{"formula": "bare Ru(0001) versus amorphous HfO2 with 6.7 OH per nm²", "case": "initial uptake of (cyclopentadienyl)tris(dimethylamido)hafnium after the inhibitor bis(dimethylamino)dimethylsilane (100 Pa; a full layer wherever it stays), precursor at 10 Pa", "xc": "transition-state theory on rev-vdW-DF2//r2SCAN+rVV10 (no better than guessing on published processes)", "remark": "this method missed its lab check on sticking probabilities; first steps on ideal surfaces, not a film's selectivity; one patch of a glass that a learned potential made; this approach missed its lab check on selectivity; uptake on HfO2 is rough; uptake on Ru(0001) may be too high", "log10 of the uptake selectivity for Ru(0001) over HfO2 (ratio of rates) at 150 °C": 13.4, "log10 of the uptake selectivity for Ru(0001) over HfO2 (ratio of rates) at 250 °C": 10.9, "log10 of the uptake selectivity for Ru(0001) over HfO2 (ratio of rates) at 350 °C": 9.2}
{"formula": "an isolated pair of neutral Ar and Kr atoms", "case": "lowest electronic state found", "xc": "scalar-relativistic r2SCAN", "energy difference ΔE between the second-lowest and lowest electronic configurations found at a separation of 1 Å [eV]": 0.11, "energy difference ΔE between the second-lowest and lowest electronic configurations found at a separation of 1.1 Å [eV]": 0.60, "energy difference ΔE between the second-lowest and lowest electronic configurations found at a separation of 1.2 Å [eV]": 0.25, "energy difference ΔE between the second-lowest and lowest electronic configurations found at a separation of 1.3 Å [eV]": 0.38, "energy difference ΔE between the second-lowest and lowest electronic configurations found at a separation of 1.5 Å [eV]": 0.16}
{"formula": "otherwise H-terminated Ge(001)-(2×1) with a top layer of Si", "case": "reaction Cl* + H* → HCl(g) (recombinative desorption; both atoms leave one Si atom) with both atoms from the first of two neighbouring top atoms that aren't dimerised (SiH-Cl and SiH-H), 2.56 nm² cell", "xc": "r2SCAN+rVV10", "transition-state interatomic distance of the H–Cl bond made in the reaction [Å]": 1.44, "d(Si–H) at the TS (bond cleaved) [Å]": 1.80, "d(Si–Cl) at the TS (bond cleaved) [Å]": 2.87, "lower bound on the imaginary vibrational wavenumber of the transition state [cm-1]": 136}
{"formula": "non-defect Al-O bond near the interface of a-SiO2 covered by a-Al2O3", "case": "0.6 Å into the amorphous Al2O3 from interface 1, total charge 0, reaction: Al-O + H2O → Al-OH + H-O", "xc": "RPBE + transition-state theory with a kT/h prefactor", "remark": "one path at one site in one model; the bonds that change differ from those named; an end point may not be fully relaxed; more than one step, with one saddle converged; not checked against measurements", "common logarithm of the forward rate coefficient in s⁻¹, with zero-point correction, at 125 °C": 0.0, "common logarithm of the forward rate coefficient in s⁻¹, with zero-point correction, at 400 °C": 5.5}
{"formula": "rutile TiO2 codoped with 1 W_Ti and 2 N_O per 8 f.u.", "case": "lowest arrangement found, stress-free, space group Cm, the ideal rutile cell's axes a ≤ b", "xc": "DFT (PBEsol)", "remark": "not checked against measurements", "a-axis lattice constant [Å]": 4.629, "cell length b [Å]": 4.629, "c-axis lattice constant [Å]": 2.957, "cell volume divided by the number of formula units [Å³]": 31.68, "maximum lattice angle deviation from 90° [deg]": 0.7}
{"formula": "NMe3 adsorbed on bare Cu2O(111)", "case": "coverage 0.81 per nm², intact", "xc": "ωB97M-V//r2SCAN+rVV10", "E_ads (negative for stable adsorption) [eV]": -2.00}
{"formula": "hydroxylated monoclinic HfO2(-111) slab carrying 2.3 bridging and 2.3 terminal OH groups per square nanometer", "case": "band of the torsion of OH bonded to Hf (mixed with the motion of the slab's own bonds; one mode per cell) at the reacting site before the step O-H* + Hf(OMe)4 → O-Hf(OMe)3* + MeOH, 1.3 nm² cell", "xc": "DFT (PBEsol)", "remark": "such values missed their lab check in r2SCAN+rVV10; less sure, as it couples to atoms that were held", "harm. freq. [cm-1]": 553}
{"formula": "In-Zn-O in the amorphous phase (In:Zn at. ratio 1:5)", "case": "H on metal at an O vacancy holding one H (charge +1)", "xc": "LAK on r2SCAN geometries", "remark": "such values missed their lab check, which had only other elements; a learned potential made the glass; some sites include a lasting rearrangement of the glass", "mean abs(C_Q) for ²H over 6 sites [MHz]": 0.053, "minimum magnitude of the ²H quadrupolar coupling constant C_Q over 6 sites [MHz]": 0.044, "²H C_Q magnitude (max. of 6 sites) [MHz]": 0.061, "spread (1 s.d.) in the absolute value of the nuclear quadrupole coupling constant C_Q of ²H among 6 sites [MHz]": 0.007}
{"formula": "gaseous SbH2⁺", "case": "singlet, cation of: antimony dihydride", "xc": "ωB97X-D3(BJ)", "distance from central Sb to ligand H [Å]": 1.698, "bond angle ∠(H–Sb–H) [deg]": 91}
{"formula": "gaseous BiS⁺", "case": "singlet, cation of: bismuth monosulfide", "xc": "ωB97X-D3(BJ)", "zero-point vibrational energy [eV]": 0.035, "harmonic wave number ν̃_harm [cm-1]": 562}
{"formula": "Rh(111): cyclo[C(C)CHCHCHCH]* → cyclo[C(C)CCHCHCH]* + H*", "xc": "r2SCAN+rVV10//rev-vdW-DF2", "remark": "not checked against measurements; the slab's lower magnetic state isn't used", "surface reaction energy ΔE, each adsorbate in its own cell [eV]": 0.61}
{"formula": "bare C54-TiSi2(001) surface relative to amorphous SiO2 (OH density 4.1 nm⁻²)", "case": "initial uptake of tricarbonyl(trimethylenemethane)ruthenium with no inhibitor, precursor at 10 Pa", "xc": "transition-state theory on optB88-vdW//r2SCAN+rVV10 (no better than guessing on published processes)", "remark": "r2SCAN+rVV10 missed its lab check on sticking probabilities; first steps on ideal surfaces, not a film's selectivity; one patch of a glass that a learned potential made; the reference surface relaxed to a lower form; the slab has a lower form; this approach missed its lab check on selectivity; uptake on TiSi2(001) may be too high", "orders of magnitude in uptake-rate ratio, TiSi2(001) over SiO2, at 150 °C": 4.6}